DFT results

Compound, Case, Method, Remark, Segregation energy from an interstitial site in bulk WSi2 (negative if bound) [eV]
interstitial H at the (103)[010] symmetric tilt grain boundary in C11b WSi2, "minimum-energy interstitial configuration, one solute per 1.00 nm²", r2SCAN, not checked against measurements, -0.08
tetragonal WSi2(110)/TiN(111) CSL heterointerface (Ti-terminated TiN) with interstitial B, "solute at the most stable interstitial site, one per 0.71 nm², 4:9 coincidence cell, 0.2° rotation, TiN strained by 1.2% and 0.4%", r2SCAN, "not checked against measurements; an idealized interface, with no sites tried inside the TiN", -2.19